First-principles data

According to r2SCAN meta-GGA, orthorhombic strontium lead hafnium oxide SrPbHf$_2$O$_6$ (space group Imm2) (+1% uniaxial strain along [001]) has a strain-induced change in total energy of 0.984 meV/atom and a σ (uniaxial, tension positive) of 2.276 GPa.